Ge-H bond oxidation by H2O2 in water (SiGe cluster model Ge(SiH3)F2-H), 3 additional explicit water molecules, 1 M etchant, stepwise oxidation / B3LYP-D4/C-PCM (remark: this method missed its lab check; ωB97M-V's barriers for Ge and SiGe are far above those from measured etch rates) / Gibbs energy rise at 25 °C (between the two points that set ωB97M-V's barrier): 115.6 kJ/mol
amorphous InGaZnO4 of low density (5.24 g/cm³), O atom (neighbours Ga at 1.86 Å (which has 4 O), Zn at 1.95 Å (4 O), In at 2.11 Å (5 O)), defect-free, quenched sample 1 / r²SCAN (remark: not checked against measurements; a learned potential made the glass) / initial-state O 1s binding-energy shift (relative to its element's mean in the defect-free film): -0.18 eV
conversion of cyclo[CH(SiI3)CHCHCHCH]* to cyclo[CH(SiI2)CHCHCHCH]* + I* over IrSi(011) (Si-terminated, axes chosen so that b < a < c) / r²SCAN+rVV10//rev-vdW-DF2 (remark: not checked against measurements) / reaction energy (each species adsorbed separately): -2.32 eV
perovskite SrTiO3 with 4 Ca for Sr in 8 formula units, one quasi-random cell, (110) film at -2% biaxial strain, space group Pm / r²SCAN+rVV10 (remark: not checked against measurements; the perovskite cell's tilts and polarity may come from its cation order; for one orientation of the dopants) / strain energy relative to the stress-free cell: 47.3 meV per formula unit
La-doped wurtzite AlN with La on 8.33% of cation sites, filling adjacent (0001) planes one after another, stress-free conditions, Al44La4N48 computational cell, concerted polarization reversal of the whole cell via the layered hexagonal geometry / r²SCAN+rVV10 (remark: not checked against measurements) / switching barrier: 307.9 meV per formula unit / energy of the reversed state relative to the start, with the dopants left in place: 0.0 meV per formula unit / spontaneous polarization (half the charge switched along c): 127.5 μC/cm²
SiH3Cl* dissociation into SiH3* and Cl* on Si-terminated C54 TiSi2(111) with 8.8 Si adatoms per nm², slab area 1.36 × 10⁻¹⁴ cm² per cell / harmonic transition-state theory on RPBE//rev-vdW-DF2 / log10 of the backward rate constant in s⁻¹ (300 °C, per site at unit coverages): 0.5 / log10 of the reaction probability per collision from the gas (300 °C): -12.4
gaseous NbO(OH)3, name: trihydroxooxoniobium / binary-encounter-Bethe (BEB) theory on Hartree-Fock orbitals with an ωB97M-V threshold (remark: not checked against measurements; Hartree-Fock's electronic state may differ from DFT's) / electron-impact ionization rate coefficient (Maxwellian electrons, kT = 2 eV): 1e-16 m³/s / electron-impact ionization rate coefficient (Maxwellian electrons, kT = 3 eV): 1.1e-15 m³/s / electron-impact ionization rate coefficient (Maxwellian electrons, kT = 5 eV): 9.3e-15 m³/s / electron-impact ionization rate coefficient (Maxwellian electrons, kT = 10 eV): 5.8e-14 m³/s
bare (0001) face of ruthenium, reaction Si(nPr)Cl3 → SiC3H7Cl* + Cl* + Cl* (in which further bonds part too; Si(nPr)Cl3 = trichloro(propyl)silane), 1.01 nm² of surface per supercell / rev-vdW-DF2//r²SCAN+rVV10 (remark: r2SCAN+rVV10 missed its lab check on barriers) / activation barrier (from the adsorbed state): 0.38 eV / transition-state energy (relative to the separated reactants): -0.45 eV
aqueous cleavage of the Si-N bond of Si(OH)2-NH in the ring Si(OH)2NH(SiH2NH) (a cluster model of silicon nitride) by F⁻, associative pathway, 3 additional explicit waters, etchant concentration 1 mol/L / r²SCAN-D4/SMD//B3LYP-D4 (remark: this method missed its lab check) / Gibbs energy of the reactant complex relative to the separated reactants (25 °C): 13.4 kJ/mol / Gibbs energy of the first transition state relative to the separated reactants (Si-F forms, 25 °C): 29.9 kJ/mol / Gibbs energy of the intermediate relative to the separated reactants (adduct, 25 °C): 6.4 kJ/mol / Gibbs energy of the second transition state relative to the separated reactants (Si-N breaks and 2 H transfers, 25 °C): 2.0 kJ/mol / Gibbs energy of the product complex relative to the separated reactants (25 °C): -79.2 kJ/mol
gas-phase dissociation BH(NMe2) → BH + NMe2 / r²SCAN-D4//ωB97X-D3(BJ) (remark: not checked against measurements) / bond dissociation energy at 0 K: 4.95 eV
hydrogen interstitial defect in a-In-Zn-O, In/Zn = 1/1, realization no. 1 of the 162-atom cell / HSE06 (relaxed in HSE06) (remark: a learned potential made the glass; not checked against measurements; the RPA puts such levels lower in energy) / transition level below conduction band (+1/-1, between each charge's most stable site, counting only the hydride at -1): -1.00 eV / transition level below conduction band (+1/-1, between each charge's most stable site): -0.37 eV
gaseous GaH2(OH), name: dihydrido(hydroxo)gallium / ωB97M-V//ωB97X-D3(BJ) / Ga 4p share of the extra electron's orbital in the relaxed anion: 62 % / Ga 4s share of the extra electron's orbital in the relaxed anion: 15 % / H 1s share of the extra electron's orbital in the relaxed anion: 9 % / O 2p share of the extra electron's orbital in the relaxed anion: 8 % / share of the extra electron's orbital in the relaxed anion that lies outside the free atoms' occupied shells: 6 % / root-mean-square radius of the extra electron's orbital in the relaxed anion: 2.1 Å
gas-phase dissociation HfF2(NMe2)⁺ → HfF(NMe2)⁺ + F / ωB97M-V//ωB97X-D3(BJ) (remark: not checked against measurements) / dissociation energy at 0 K: 6.47 eV
monoclinic HfO2 [P21/c], Ti on Hf's site / DD-RSH-CAM (remark: this charge state isn't settled) / distance from the Ti atom to its nearest neighbour, O (charge -2): 2.13 Å / displacement of the Ti atom from the lattice site (charge -2): 0.05 Å
gas-phase reaction CoCp2 + NH3 → CoCp(NH2) + CpH / transition-state theory on ωB97M-V//PBE0-D3(BJ) (remark: not checked against measurements; a ground state's spin is unsure; the products need a change of spin; the barrier from the reactants' complex may be much higher) / log10 of the rate per molecule in s⁻¹ under 100 Pa of the co-reactant (200 °C): -13.2 / log10 of the rate per molecule in s⁻¹ under 100 Pa of the co-reactant (300 °C): -10.4 / log10 of the rate per molecule in s⁻¹ under 100 Pa of the co-reactant (400 °C): -8.4
the gas-phase reaction SiMe3(NHEt) → SiMe3 + NHEt / CCSD(T)//PBE0-D3(BJ) (remark: not checked against measurements) / bond dissociation enthalpy at 298 K: 425.8 kJ/mol
e + CoOF → O + CoF+ + 2e (dissociative ionization, gas phase) / CCSD(T)//ωB97X-D3(BJ) (remark: not checked against measurements; a large triples correction) / thermochemical threshold energy at 0 K: 13.30 eV
Rh [Fm-3m], Re migration by the vacancy mechanism, path: the lowest for long-range travel, on Rh's site, paired with a vacancy of Rh / r²SCAN / migration barrier: 2.58 eV
cubic carbon [Fd-3m, no. 227], Ce substitutional (Ce_C), 1×10²⁰ cm⁻³ of defects in the +2 charge state, neglecting phonon-carrier scattering / HSE06 (partly with r²SCAN force constants) + T-matrix and Boltzmann transport (remark: the same calculation in r2SCAN missed its lab check on dopants that give free carriers; from a small supercell, whose images affect the defect strongly) / mean phonon-defect scattering rate from the mass change alone (4 THz): 9.5 ns⁻¹ / mean phonon-defect scattering rate from the mass change alone (6 THz): 260 ns⁻¹ / mean phonon-defect scattering rate from the mass change alone (8 THz): 690 ns⁻¹ / mean phonon-defect scattering rate from the mass change alone (12 THz): 95 ns⁻¹ / mean phonon-defect scattering rate from the mass change alone (16 THz): 59 ns⁻¹ / mean phonon-defect scattering rate from the mass change alone (24 THz): 75 ns⁻¹
oxidative addition reaction NiCl2 + H2O → NiH(OH)Cl2 in the gas phase / ωB97X-D3(BJ) / activation entropy at 298 K and 1 bar (from separated reactants, triplet path): -107.1 J/(mol K) / zero-point contribution to the activation enthalpy (from separated reactants, triplet path): -8.4 kJ/mol
α-cristobalite SiO2(101) with 4.9 single silanols per nm², C atom (in C10H23MoN3; bonded to 2 H and N) of the adsorbed product of the step O-Mo(NtBu)2(NMe2)* + O → O-Mo(NtBu)2(NMeCH2)* + OH (earlier: Mo(NtBu)2(NMe2)2 binds at O-H and loses NMe2 as HNMe2), coverage 0.61 per nm² / r²SCAN ΔSCF on r²SCAN+rVV10 geometries (remark: its lab check passed, but had no case like this; the product may have lower forms; less sure, as electrons probably drifted into a level that the hole pulls down) / core-level C 1s binding energy (from the vacuum level of the adsorbate-free surface, calibrated to one measured line): 290.64 eV
near-interface trivalent silicon (two Si back bonds, one O back bond), HfO2/SiO2 bilayer on Si(001), 0.5 Å into the Si from interface 4, the lower (001) face of Si against SiO2, total charge 0, reaction: Si-H + HCl → Si-Cl + H2 / HISS + transition-state theory with a kT/h prefactor (remark: one path at one site in one model; not checked against measurements) / log10 of the zero-point-corrected forward rate per second (at 125 °C): -1.9 / log10 of the zero-point-corrected forward rate per second (at 400 °C): 4.4 / log10 of the zero-point-corrected reverse rate per second (at 125 °C): -5.7 / log10 of the zero-point-corrected reverse rate per second (at 400 °C): 2.1
zinc-blende gallium monoarsenide, B–O complex (B_Ga–O_As), charge +1, atom: B with 1 O at 1.32 Å and 2 As at 2.15 Å, part of the defect / PBEsol ΔSCF on r²SCAN geometries (remark: such values missed their lab check, which had only other elements; one k-point can split like atoms by about 0.3 eV) / core-level B 1s binding-energy shift (relative to B on Ga's site at charge 0): 0.73 eV
the first transition state in the aqueous cleavage of the Si-N bond of Si(NH2)3-NHSiH3 (a cluster model of silicon nitride) by HF2⁻ with NH4⁺, 3 further explicit waters, etchant at 1 mol/L, its parts already together, associative path; at this point: Si-F forms / ωB97M-V/SMD//B3LYP-D4 / Si-N Wiberg bond order (bond to the leaving group): 0.81 / intrinsic atomic orbital charge on the central Si: 1.75 e / intrinsic atomic orbital charge on the leaving N: -1.18 e / Si-F Wiberg bond order (forming bond): 0.13
single V atom on freestanding pristine hexagonal bilayer SiO2, transition-state structure for through-plane migration across the sheet / r²SCAN+rVV10 / distance from the sheet's mid-plane: 1.17 Å / Bader charge of V: 0.35 e / Hirshfeld moment of V: 4.03 μB / net spin moment: 5 μB / shortest V-O distance: 2.34 Å / shortest V-Si distance: 2.93 Å
HF-promoted aqueous-phase hydrolysis of the Ge-Si linkage in the Ge(SiH3)(OH)2-SiH3 cluster representing SiGe, 3 additional explicit water molecules, 1 M etchant, direct pathway without adduct formation / ωB97M-V/SMD//B3LYP-D4 (remark: this method missed its lab check; the change with temperature is unreliable; ωB97M-V's barriers for Ge and SiGe are far above those from measured etch rates) / Gibbs energy barrier at 80 °C (largest rise from the reactants or any minimum reached first): 173.4 kJ/mol / log10 of the Eyring rate per bond in s⁻¹ (80 °C, 1 mol/L of etchant): -12.8
aqueous conversion of [Te(C3H2O4)(OH)5]⁻ (octahedral, singlet, ligand bound by 1 carboxyl O) to [TeO(C3H2O4)(OH)3]⁻ (octahedral, singlet, ligand bound by 2 carboxyl O), balanced by liquid water; ligand, in any protonation state: malonate / ωB97M-V/SMD//B3LYP-D4 with no outer waters (remark: not checked against measurements) / standard Gibbs energy change at 25 °C: 9.7 kJ/mol
P21/c ZrO2 with 3.12% of the cations replaced by Gd and 3.12% by Ta, relaxed lattice parameters and positions (zero stress), one Zr30GdTaO64 SQS, no configurational averaging / r²SCAN+rVV10 (remark: not checked against measurements) / energy relative to the polar Pca21 phase: -30.3 meV per formula unit
the gas-phase dissociation ScCl3(NHMe2)⁻ → ScCl3⁻ + HNMe2 / ωB97M-V//ωB97X-D3(BJ) (remark: not checked against measurements) / dissociation energy at 0 K: 0.52 eV
the reaction Rh(CH2CHCH2)2* → Rh(CH2CHCH2)* + CH2CHCH2* on Al/Rh-terminated RhAl(110) / RPBE//rev-vdW-DF2 / activation barrier from the adsorbed reactant: 0.38 eV
amorphous In-Ga-Zn-O (In:Ga:Zn = 4:1:1), Ga atom (bonded to 5 O; 3.42 Å from the defect) at an O vacancy (charge 0; the missing O was bonded to 3 In and 1 Zn; nearest metals In at 1.7 Å, In at 2.1 Å, Zn at 2.3 Å, In at 2.4 Å and Zn at 3.3 Å) / r²SCAN (remark: such values missed their lab check; a learned potential made the glass; it may ionize in a larger cell; the sign means little, as η is near 1) / quadrupole coupling C_Q of ⁷¹Ga: 12.4 MHz / field-gradient asymmetry η: 0.91
bare (111) face of copper, reaction C5H7O2* + NH3 → Hacac + NH2* at a full inhibitor layer of acetylacetone (enol) (bound by Hacac → C5H7O2* + ½ H2; 2.7 per nm²), 1.48 nm² of surface per supercell / r²SCAN+rVV10 (remark: this method missed its lab check on layers' densities and losses; other bonds change too) / transition-state energy (relative to the separated reactants): 0.29 eV / reaction energy (from the separated reactants to the adsorbed products): 0.17 eV / reaction energy (from the separated reactants to the separated products): 0.82 eV / desorption energy of the gaseous product: 0.65 eV